First-principles data

crystal & symmetry & system & method & residual Al vacancy count & residual Sb vacancy count & final count of defect atoms (interstitials + shifted atoms + antisites) & number of replacement atoms (excluding antisites) & final distance of the primary recoil atom from its original lattice site [Å] \\
\hline
AlSb (aluminum antimonide) & F$\bar{4}$3m, cubic & Sb PKA, PKA bonded to 4 Al, 144-atom supercell, T = 0 K, recoil about 3° off [111] and 68° from the direction to a bonded neighbor, impact parameter 2.3 Å with the Al atom 4.6 Å ahead, single trajectory at a PKA energy of 13.1 eV & r²SCAN molecular dynamics & 1 & 0.00 & 2 & 0.00 & 5.2 \\